{"formula": "Er2Ru3Ge5", "sg": "Ibam", "xc": "r2SCAN", "unscreened plasma energy of free electrons [eV]": 1.59, "least unscreened plasma energy over polarisations [eV]": 0.84, "lowest plasmon [eV]": 18.65, "sunlight absorbed by an opaque piece [%]": 53, "daylight through a 10 nm film [%]": 26, "width of hyperbolic range [eV]": 0.00}
{"formula": "CrTcF₆", "sg": "No. 12", "xc": "r²SCAN+U", "other spins edge below the valence band top [eV]": 1.12, "other spins edge above the conduction band bottom [eV]": 0.97}